Q: What does r2SCAN give for orthorhombic CaPtIn2(130) surface [Cmcm, no. 63]?
A: The E_surf is 0.87 J m-2.

Task: estimate the r2SCAN+rVV10 result for orthorhombic BaMnS2(132) surface [Pnma, no. 62].
Answer: E_surf 0.75 J m-2

Q: What does r2SCAN give for orthorhombic La3Mg4Si4(100) surface [Immm, no. 71]?
A: The E_surf is 1.09 J m-2.

Task: estimate the r2SCAN+rVV10 result for tetragonal Al2BiSb(100) surface [P-4m2, no. 115].
Answer: E_surf 0.67 J m-2

Task: estimate the r2SCAN+rVV10 result for tetragonal CaLa2Sb2(100) surface [P4/mbm, no. 127].
Answer: E_surf 0.87 J m-2

Task: estimate the r2SCAN result for cubic KBaGdWO6(110) surface [F-43m, no. 216].
Answer: E_surf 1.16 J m-2

Task: estimate the r2SCAN+rVV10 result for cubic CaPb3Se4(100) surface [Pm-3m, no. 221].
Answer: E_surf 0.41 J m-2

Q: What does r2SCAN give for the (110) surface of Nb2O5 [Cmmm]?
A: The E_surf is 0.65 J m-2.

Task: estimate the r2SCAN result for rhombohedral ordered PbHf0.5Zr0.5O3(01-12) surface [R3, no. 146] (remark: may be polar).
Answer: E_surf 1.14 J m-2

Q: What does r2SCAN give for 6H hexagonal perovskite Ba3SrTa2O9(10-14) surface?
A: The E_surf is 0.84 J m-2.

Q: What does r2SCAN give for the (101) surface of Ag2GaBSe4 [I-4]?
A: The E_surf is 0.29 J m-2.

Q: What does r2SCAN give for hexagonal Hf2Ta2Al3(10-13) surface [P6/mmm, no. 191]?
A: The E_surf is 2.40 J m-2.

Q: What does r2SCAN give for the (11-21) surface of TbPdAl [P-62m]?
A: The E_surf is 1.30 J m-2.

Q: What does r2SCAN give for the (110) surface of YZr2Sn [Fm-3m] (remark: perhaps lowered by a distortion)?
A: The E_surf is 1.06 J m-2.

Task: estimate the r2SCAN result for wolframite-type scandium orthotantalate(11-1) surface [P2/c, no. 13].
Answer: E_surf 1.15 J m-2

Q: What does r2SCAN+rVV10 give for monoclinic Ag2CdGeTe3Se(221) surface [Cm, no. 8]?
A: The E_surf is 0.40 J m-2.